## α-Al2O3, platinum interstitial, charge -1, spin 1/2, about C1 symmetry, nucleus: Al with 5 O at 1.84 to 1.94 Å, 2.29 Å from the atom with the most spin
DD-PBE0 on HSE06 geometries results
remark: this charge is never the stable one; the isotropic part lacks core polarization
isotropic component of the aluminum-27 hyperfine interaction: 182 MHz
²⁷Al anisotropic hyperfine constant b (A∥ = a + 2b): 10.1 MHz

## AlN, nitrogen–zirconium complex (N_i–Zr_Al), charge -1, spin 1/2, about C1 symmetry, nucleus: Al with 4 N at 1.78 to 1.92 Å, 1.78 Å from the atom with the most spin
HSE results
remark: this charge is never the stable one; the isotropic part lacks core polarization
isotropic component of the aluminum-27 hyperfine interaction: -11.1 MHz
²⁷Al anisotropic hyperfine constant b (A∥ = a + 2b): 1.20 MHz